DFT results

- Cu$_{6}$La [P2$_{1}$/c, No. 14]: r2SCAN elastic constant C$_{55}$ 20.3 GPa, elastic constant C$_{15}$ 2.6 GPa, elastic constant C$_{25}$ 3.8 GPa, elastic constant C$_{35}$ 3.6 GPa
- PdPtY [Cmcm, No. 63]: r2SCAN electric field gradient (EFG) V$_{zz}$ at platinum nuclei 25.0 ×10²¹ V/m², η$_{Q}$(Pt) 0.78